{"compound": "alpha-SrSiO3", "space_group": "C2/c", "system": "In substituting for Si (site 1 of 2), 1 in 6", "method": "r2SCAN", "lattice constant a [Å]": 12.45, "lattice constant b [Å]": 7.162, "lattice constant c [Å]": 11.10, "mean distance from the doped site to its 4 nearest neighbours [Å]": 2.019, "change in volume per atom [%]": 2.981}
{"compound": "ZnSnPAs", "space_group": "I212121", "system": "Ge substituting for As, 1 in 8", "method": "r2SCAN", "lattice constant a [Å]": 5.725, "lattice constant b [Å]": 5.735, "lattice constant c [Å]": 11.65, "mean distance from the doped site to its 4 nearest neighbours [Å]": 2.536, "change in volume per atom [%]": -0.041}
{"compound": "NNa5O4W", "space_group": "Cmc2_1", "method": "r2SCAN", "lattice constant a [Å]": 9.800, "lattice constant b [Å]": 5.759, "lattice constant c [Å]": 10.56}
{"compound": "Ca2AgAl7", "space_group": "C222", "system": "Cd substituting for Al (site 4 of 5), 1 in 21", "method": "PBEsol", "lattice constant a [Å]": 5.952, "lattice constant b [Å]": 5.976, "lattice constant c [Å]": 11.51, "mean distance from the doped site to its 5 nearest neighbours [Å]": 2.691, "change in volume per atom [%]": 0.458}
{"compound": "Al3Ir", "space_group": "P6_3/mmc", "system": "iridium-site palladium, 5.56% Pd doping", "method": "r2SCAN", "lattice constant a [Å]": 4.273, "lattice constant c [Å]": 7.745, "mean distance from the doped site to its 11 nearest neighbours [Å]": 2.685, "change in volume per atom [%]": 0.127}
{"compound": "Al2MgO4", "space_group": "I4_1/amd", "system": "magnesium-site manganese, substituted fraction x = 1/4", "method": "HSE06", "lattice constant a [Å]": 5.734, "lattice constant c [Å]": 8.110, "mean distance from the doped site to its 4 nearest neighbours [Å]": 1.995, "change in volume per atom [%]": 1.155}
{"compound": "CN2Zn", "space_group": "C2", "system": "nitrogen-site arsenic, substituted fraction x = 1/16", "method": "HSE06", "lattice constant a [Å]": 9.183, "lattice constant c [Å]": 5.364, "mean distance from the doped site to its nearest neighbour [Å]": 1.802, "change in volume per atom [%]": 5.127}
{"compound": "GeO8SrV2", "space_group": "C2/m", "method": "HSE06", "lattice constant a [Å]": 8.505, "lattice constant b [Å]": 5.505, "lattice constant c [Å]": 7.165, "density [g/cm³]": 3.865, "mean distance to the nearest neighbour [Å]": 1.778, "β of the conventional cell [°]": 91.89}
{"compound": "GeSi2Sn2", "space_group": "C2/m", "system": "germanium-site phosphorus, substituted fraction x = 1/6", "method": "r2SCAN", "lattice constant a [Å]": 7.233, "lattice constant b [Å]": 4.174, "lattice constant c [Å]": 17.42, "mean distance from the doped site to its 4 nearest neighbours [Å]": 2.520, "change in volume per atom [%]": -0.699}
{"compound": "AgAlCdTe3", "space_group": "Cm", "system": "aluminum-site tin, substituted fraction x = 1/6", "method": "r2SCAN", "lattice constant a [Å]": 14.92, "lattice constant b [Å]": 4.544, "lattice constant c [Å]": 6.445, "mean distance from the doped site to its 4 nearest neighbours [Å]": 2.914, "change in volume per atom [%]": 1.825}
{"compound": "Co2Fe2Pt", "space_group": "R3m", "method": "r2SCAN", "lattice constant a [Å]": 2.666, "lattice constant c [Å]": 30.42}
{"compound": "InGaZnO4", "space_group": "R3m", "system": "Zr substituting for Ga, 1 in 4", "method": "r2SCAN", "lattice constant a [Å]": 3.362, "lattice constant c [Å]": 26.09, "mean distance from the doped site to its 5 nearest neighbours [Å]": 2.029, "change in volume per atom [%]": 4.411}